DFT results

[evGW0@r2SCAN] monoclinic AsCa4H4P3Zn4 [Cm, No. 8]: calculated E_gap = 1.98 eV
[GGA-PBEsol] (100) tetragonal Cl5Cs2NbSe surface [I4mm, No. 107], 14.6 Å thick: valence band maximum below the vacuum level = 6.23 eV